Calculated properties

* (010)-oriented β-Ga2O3 with a hydroxylated surface (terminal OH: 5.8 × 10¹⁴ cm⁻², bridging OH: 5.8 × 10¹⁴ cm⁻²), Ta atom (in C8H24N4Ta; bonded to 4 N, and to O of the surface) of the adsorbed product of the step O-H* + Ta(NMe2)5 → O-Ta(NMe2)4* + HNMe2, surface coverage 0.73 nm⁻²: PBEsol ΔSCF on r²SCAN+rVV10 geometries (remark: not checked against measurements; the product may have lower forms; less sure for a transition metal in a compound) Ta 4f7/2 BE shift referenced to Ta bonded to 5 N in the free pentakis(dimethylamino)tantalum molecule -0.23 eV
* bare cubic TaN(100), distorted, surface Ta atom (bonded to 5 N, and to F of the adsorbate; 0.5 Å below the adsorbate-free surface's top heavy atom; one of 2 alike) beside reacted CF2 (split into C (on N and Ta) and 2 × F (on Ta)), coverage 0.65 per nm²: PBEsol ΔSCF on r²SCAN+rVV10 geometries (remark: its lab check passed, but had no case like this; the thin slab distorts; the surface is metastable, as it has a lower form; the slab is probably too thin, so it may be 0.4 eV off; other products may be lower) ΔBE(Ta 4f7/2) vs. the substrate peak 0.23 eV
* hydroxylated m-HfO2(-111) surface with terminal OH, bridging OH and H2O coverages of 2.3, 2.3 and 2.3 nm⁻², Ta atom (in C8H24N4Ta; bonded to 4 N, and to 2 O of the surface) of the adsorbed product of the step O-H* + Ta(NMe2)5 → O-Ta(NMe2)4* + HNMe2, surface coverage 0.76 nm⁻²: r²SCAN ΔSCF on r²SCAN+rVV10 geometries (remark: not checked against measurements; the product may have lower forms; less sure for a transition metal in a compound) Ta 4f7/2 BE shift referenced to Ta bonded to 5 N in the free pentakis(dimethylamino)tantalum molecule 0.82 eV, initial-state part of the Ta 4f7/2 shift (relative to Ta bonded to 5 N in gaseous Ta(NMe2)5) 1.69 eV, final-state (screening) part of the Ta 4f7/2 shift (relative to Ta bonded to 5 N in gaseous Ta(NMe2)5) -0.87 eV